Calculated properties

PdGaCl6 in P-1 by PBEsol => formation enthalpy -0.68 eV/atom
MnGa6 in Cmcm by mBEEF (remark: doubtful: it includes the strain energy of another functional's geometry) => formation enthalpy 0.02 eV/atom
Cs2NaInClF5 in I4mm by HSE06 => formation enthalpy -2.64 eV/atom
Y2FeC2 in C2/m by PET-OMat-S (machine-learned potential) => formation enthalpy -0.35 eV/atom
Co2NiGa in P4/mmm by PET-OMat-S (machine-learned potential) => formation enthalpy -0.12 eV/atom
Ag5Cu3 in P2/m by PET-OMAD-S (machine-learned potential) => formation enthalpy 0.07 eV/atom
Mg4Hg3S6Se in R3m by r2SCAN => formation enthalpy -1.00 eV/atom
Ag2CuAsS4 in Ama2 by r2SCAN => formation enthalpy -0.10 eV/atom
Na2MgTiS4 in I-42m by HSE06 => formation enthalpy -1.35 eV/atom
YBiC3N6 in Cm by BLYP => formation enthalpy -0.34 eV/atom
HfWAg in P4/nmm by HSE06 => formation enthalpy -0.01 eV/atom
MnCoFe6Pt2Ni6 in Cm by PET-OMat-S (machine-learned potential) => formation enthalpy -0.05 eV/atom